Computed values

| Crystal | System | Functional | Remark | Pseudocubic short-axis length [Å] | Length of the middle pseudocubic axis [Å] | Largest pseudocubic lattice parameter [Å] |
|---|---|---|---|---|---|---|
| Hf0.5Zr0.5O2 in the tetragonal P42/nmc structure with Zn replacing 6.25% of the cations, charge-balanced by vacancies on 3.12% of the O sites | zero external stress, random alloy modelled by one Hf15Zr15Zn2O62 SQS | r²SCAN | not checked against measurements | 5.076 | 5.083 | 5.180 |
| tetragonal P42/nmc phase of HfO2 with Si on 6.25% of the cation sublattice and charge-uncompensated vacancies on 1.56% of the O sublattice | zero external stress, random alloy modelled by one Hf30Si2O63 SQS | r²SCAN | not checked against measurements; the tetragonal cell is distorted, and is tetragonal only on average | 5.032 | 5.052 | 5.201 |
| indium- and niobium-codoped Hf0.5Zr0.5O2, space group Pbcn (No. 60), cation-site fractions 12.5% In and 12.5% Nb | zero external stress, random alloy modelled by one Hf12Zr12In4Nb4O64 SQS | r²SCAN+rVV10 | not checked against measurements | 4.922 | 5.200 | 5.715 |
| vacancy-compensated Mg-doped Pca2₁ Hf0.5Zr0.5O2, Mg on 3.12% of cation sites and vacancies on 1.56% of O sites | in-plane lattice fixed to the polar phase's (001) plane at -1% biaxial strain, most stable orientation of this phase, one Zr16Hf15MgO63 special quasirandom structure | DFT-LDA | not checked against measurements | 4.946 | 5.061 | 5.136 |
| Si:ZrO2, tetragonal P42/nmc, 6.25% cation-site substitution, dopants ordered into adjacent cation planes in turn perpendicular to the polar-phase b axis | fully relaxed Zr30Si2O64 supercell | GGA-PBEsol | not checked against measurements | 5.057 | 5.062 | 5.129 |
| vacancy-compensated Al-doped Pca2₁ ZrO2, Al on 6.25% of cation sites and vacancies on 1.56% of O sites | in-plane lattice fixed to the polar phase's (111) plane at -1% biaxial strain, most stable orientation of this phase, one Zr30Al2O63 special quasirandom structure | DFT-LDA | not checked against measurements; the best-oriented polar phase is strongly distorted | 4.993 | 4.997 | 5.174 |
| Hf0.5Zr0.5O2 in the tetragonal P42/nmc structure with La replacing 6.25% of the cations, charge-balanced by vacancies on 1.56% of the O sites | in-plane lattice fixed to the polar phase's (111) plane at -1% biaxial strain, most stable orientation of this phase, one Hf15Zr15La2O63 special quasirandom structure | GGA-PBEsol | not checked against measurements; the tetragonal cell is distorted, and is tetragonal only on average | 5.098 | 5.107 | 5.225 |
| antipolar orthorhombic Hf0.5Zr0.5O2 (space group Pbca) in which aluminum and cerium substitute for 12.5% and 6.25% of the cations, respectively, and 3.12% of the oxygen sites are left empty to compensate | zero external stress, random alloy modelled by one Hf13Zr13Al4Ce2O62 SQS | r²SCAN+rVV10 | not checked against measurements | 5.014 | 5.055 | 5.198 |
| P21/c HfO2 co-doped with 12.5% Gd and 6.25% Ti on the cation sublattice, charge-compensated by vacancies on 3.12% of O sites | zero external stress, random alloy modelled by one Hf26Gd4Ti2O62 SQS | r²SCAN+rVV10 | not checked against measurements | 5.140 | 5.216 | 5.260 |
| magnesium-doped HfO2, antipolar orthorhombic phase (Pbca), 3.12% of cation sites doped, 1.56% of oxygen sites vacant as compensation | in-plane lattice fixed to the polar phase's (111) plane at +3% biaxial strain, most stable orientation of this phase, one Hf31MgO63 special quasirandom structure | r²SCAN | not checked against measurements | 5.089 | 5.123 | 5.302 |
| monoclinic (P21/c) HfO2 with Al on 12.5% of the cation sites and compensating vacancies on 3.12% of the O sites, with the dopants clustered on neighbouring sites | fully relaxed Hf28Al4O62 supercell | GGA-PBEsol | not checked against measurements | 5.071 | 5.117 | 5.249 |
| antipolar orthorhombic (Pbca) HfO2 with Ge on 18.8% of the cation sites | stress-free, one quasi-random Hf26Ge6O64 cell | GGA-PBEsol | not checked against measurements | 4.959 | 5.023 | 5.169 |
| monoclinic HfO2, space group P21/c, doped with beryllium (3.12% of cation sites) and containing 1.56% compensating oxygen vacancies | in-plane lattice fixed to the polar phase's (111) plane at 0% biaxial strain, most stable orientation of this phase, one Hf31BeO63 special quasirandom structure | GGA-PBEsol | not checked against measurements; the monoclinic phase is strongly distorted | 5.054 | 5.149 | 5.378 |
| calcium-doped ZrO2, antipolar orthorhombic phase (Pbca), 3.12% of cation sites doped, 1.56% of oxygen sites vacant as compensation | in-plane lattice fixed to the polar phase's (001) plane at 0% biaxial strain, most stable orientation of this phase, one Zr31CaO63 special quasirandom structure | r²SCAN | not checked against measurements | 5.076 | 5.106 | 5.288 |
| non-polar orthorhombic (Pbcn) HfO2 with Ti on 6.25% of the cation sites | clamped to the polar phase's (111) plane at +3% biaxial strain, in its own lowest orientation, one quasi-random Hf30Ti2O64 cell | DFT-LDA | not checked against measurements | 4.944 | 5.122 | 5.502 |
| Ce:HfO2, tetragonal P42/nmc, 12.5% cation-site substitution, dopants ordered into adjacent cation planes in turn perpendicular to the polar-phase b axis | fully relaxed Hf28Ce4O64 supercell | HSE | not checked against measurements | 5.103 | 5.108 | 5.221 |
| HfO2 in the tetragonal P42/nmc structure with Ba replacing 3.12% of the cations, charge-balanced by vacancies on 1.56% of the O sites | in-plane lattice fixed to the polar phase's (111) plane at 0% biaxial strain, most stable orientation of this phase, one Hf31BaO63 special quasirandom structure | GGA-PBEsol | not checked against measurements; the tetragonal cell is distorted, and is tetragonal only on average | 5.089 | 5.096 | 5.115 |
| tetragonal P42/nmc phase of HfO2 with Si on 6.25% of the cation sublattice and charge-uncompensated vacancies on 3.12% of the O sublattice | zero external stress, random alloy modelled by one Hf30Si2O62 SQS | HSE | not checked against measurements; the tetragonal cell is distorted, and is tetragonal only on average | 5.026 | 5.047 | 5.193 |
| monoclinic HfO2, space group P21/c, doped with strontium (3.12% of cation sites) and containing 1.56% compensating oxygen vacancies | in-plane lattice fixed to the polar phase's (001) plane at -3% biaxial strain, most stable orientation of this phase, one Hf31SrO63 special quasirandom structure | r²SCAN | not checked against measurements | 4.884 | 5.101 | 5.417 |
| (Gd, Ta):Hf0.5Zr0.5O2, antipolar orthorhombic Pbca, Gd/(all cations) = 6.25%, Ta/(all cations) = 6.25% | zero external stress, random alloy modelled by one Hf14Zr14Gd2Ta2O64 SQS | GGA-PBEsol | not checked against measurements | 5.023 | 5.074 | 5.240 |
| monoclinic (P21/c) Hf0.5Zr0.5O2 with Gd on 12.5% of the cation sites, Si on 6.25% of the cation sites and compensating vacancies on 3.12% of the O sites | stress-free, one quasi-random Hf13Zr13Gd4Si2O62 cell | DFT-LDA | not checked against measurements | 5.168 | 5.169 | 5.232 |
| monoclinic ZrO2, space group P21/c, doped with yttrium (6.25% of cation sites) and containing 1.56% compensating oxygen vacancies | in-plane lattice fixed to the polar phase's (111) plane at +1% biaxial strain, most stable orientation of this phase, one Zr30Y2O63 special quasirandom structure | GGA-PBEsol | not checked against measurements | 4.968 | 5.111 | 5.315 |
| antipolar orthorhombic (Pbca) Hf0.5Zr0.5O2 with S on 3.12% of the anion sites | stress-free, one quasi-random Hf16Zr16O62S2 cell | r²SCAN+rVV10 | not checked against measurements | 5.040 | 5.090 | 5.281 |
| Hf0.5Zr0.5O2 in the tetragonal P42/nmc structure with Sc replacing 6.25% of the cations, charge-balanced by vacancies on 1.56% of the O sites | in-plane lattice fixed to the polar phase's (111) plane at +3% biaxial strain, most stable orientation of this phase, one Hf15Zr15Sc2O63 special quasirandom structure | r²SCAN+rVV10 | not checked against measurements; the tetragonal cell is distorted, and is tetragonal only on average | 5.095 | 5.134 | 5.231 |